According to r2SCAN, the (0001) surface plane of BaScCu4 (P6/mmm, hexagonal) has a work function Φ of 1.8 eV.
At the r2SCAN level, Fe2AlSi3 (P4/nmm, tetragonal) shows a calculated band gap of 0.0 eV.
According to r²SCAN+rVV10, the (10-12) surface of SrCd2I6 (P-31m) has a surface energy σ of 0.1 J/m2.
According to PBEsol, WS2: monolayer WS2 with 4 O added and 1 S removed, structure 36c43d has an energy referenced to the starting point of -1.00 eV.